Calculated properties

r²SCAN run on purple gold (Fm-3m, cubic), CaF2 prototype, tensile axis ∥ [110], all other σij = 0 finished: interatomic distance of the most elongated Au-Al neighbor pair at 0% strain in tension = 2.600 Å, interatomic distance of the most elongated Au-Al neighbor pair at 1% strain in tension = 2.607 Å, interatomic distance of the most elongated Au-Al neighbor pair at 2.5% strain in tension = 2.621 Å, interatomic distance of the most elongated Au-Al neighbor pair at 5% strain in tension = 2.650 Å, interatomic distance of the most elongated Au-Al neighbor pair at 7.5% strain in tension = 2.684 Å, interatomic distance of the most elongated Au-Al neighbor pair at 10% strain in tension = 2.722 Å